We ran r²SCAN on the zirconium–hydrogen complex (Zr<sub>Al</sub>–H<sub>i</sub>) in wurtzite aluminum nitride in No. 186 (Cs-symmetric defect, net charge 0) and found that its average H–Al bond length over 2 bonds to the defect H is 1.808 Å and its net μ<sub>spin</sub> is 0 μ_B. When Hf on Al's site next to interstitial H in θ-Al2O3 in C2/m (charge -1, Cs symmetry) is calculated with PBEsol at r2SCAN's lattice, the H–Al separation averaged over 2 neighbours of the defect's hydrogen atom (100-site supercell, single-k-point sampling) is 1.775 Å.